DFT results

Hf3O(20-25) surface [R-3c] by r²SCAN -> specific surface energy 2.3 J/m²
Pd5GeSb [P4/mmm] by r²SCAN -> ρ 10.62 g/cc, energy relative to the most stable decomposition products 17 meV atom⁻¹, cohesive energy per atom 4.30 eV/atom, density of states at the Fermi energy 0.38 per eV per atom
rock-salt strontium polonide, temperature: 300 by r²SCAN -> r2SCAN Boltzmann-transport lattice thermal conductivity κl along the best-conducting direction at 300 K 6.29 W/(m·K), average LTC at 300 K excluding isotope scattering, from r2SCAN Boltzmann transport calculations 6.29 W/(m·K), four-phonon (4ph) share of scattering among the phonons responsible for heat transport at 300 K from the Peierls–Boltzmann equation in r2SCAN 15.0 %, phonon MFP at 50% of cumulative κL at 300 K from the Boltzmann transport equation with r2SCAN 31.3 nm, a-axis lattice thermal conductivity at 300 K (r2SCAN, phonon BTE) 6.29 W/(m·K), κL along b at 300 K (r2SCAN, phonon BTE) 6.29 W/(m·K)
Ba5As3O [I4/mcm] by HSE06 -> theoretical bandgap energy 0.8 eV
lead diselenide [P6_3mc] by HSE06+D3 -> V/N 25 Å³ per atom
Zn3In2S6 [R3] by HSE06 -> theoretical bandgap energy 2.6 eV [observed: Zn3In2S6 (hexagonal): optical gap 2.88 eV (77 K)]
La4Bi3 [I-43d] by PBEsol, Reuss's bound at 300 K -> PBEsol-calculated K_Reuss at 300 K 52.7 GPa
tavorite vanadium fluorophosphate by Boltzmann equation in r2SCAN+U -> κC/(κP + κC) at T = 300 K (r2SCAN+U phonon BTE) 5.00 %, average frequency-normalised phonon broadening at 300 K at the r2SCAN+U level 1.5 %
Mg2PN3 [Cmc21], temperature: 300 by HSE06 -> largest eigenvalue of the κl tensor at 300 K (HSE06 + BTE) 32.47 W/(m·K), mean lattice contribution to the thermal conductivity at 300 K with all elements monoisotopic (Boltzmann equation, HSE06) 29.12 W/(m·K), 4-phonon scattering normalised by total scattering for heat-transporting modes at 300 K (phonon Boltzmann equation, HSE06 hybrid DFT) 5.8 %, phonon mean free path at which the normalized cumulative κL reaches 0.5 (BTE with HSE06, T = 300 K) 109.1 nm, lattice thermal conductivity along the a axis at 300 K from the Boltzmann transport equation with HSE06 23.25 W/(m·K), lattice thermal conductivity along the b axis at 300 K from the Boltzmann transport equation with HSE06 29.45 W/(m·K)
PrHfF7 [P21] by HSE06 -> lattice thermal conductivity along the a axis at 300 K from the Boltzmann transport equation with HSE06 1.26 W/(m·K), lattice thermal conductivity along the b axis at 300 K from the Boltzmann transport equation with HSE06 1.38 W/(m·K), HSE06 κph(300 K) along the crystallographic c axis from the Peierls–Boltzmann equation 1.04 W/(m·K), phonon mean free path at which the normalized cumulative κL reaches 0.5 (BTE with HSE06, T = 300 K) 7.4 nm, mean lattice contribution to the thermal conductivity at 300 K with all elements monoisotopic (Boltzmann equation, HSE06) 1.22 W/(m·K), 4-phonon scattering normalised by total scattering for heat-transporting modes at 300 K (phonon Boltzmann equation, HSE06 hybrid DFT) 28.2 %
Ba3Pt2Zn2As4 [P-3m1] by r²SCAN -> V/N 25 Å³ per atom
PbIn2S4 [Pnma] by r2SCAN+rVV10 -> r2SCAN Boltzmann-transport lattice thermal conductivity κl along the best-conducting direction at 300 K 1.07 W/(m·K)